{"compound": "CrMoC₂", "space_group": "P6₃/mmc, #194", "system": "(0001) in-plane biaxial strain of -3%", "method": "GGA-PBE", "calculated energy gap [eV]": 0.00}
{"compound": "TiSiC₂", "space_group": "P6₃mc, #186", "method": "HSEsol", "calculated energy gap [eV]": 1.82}
{"compound": "Ba2PbP2", "space_group": "P-4m2", "method": "HSE", "calculated energy gap [eV]": 0.17}
{"compound": "NaHP₂O₆", "space_group": "R32, #155", "method": "HSE06@PBE", "calculated energy gap [eV]": 3.67}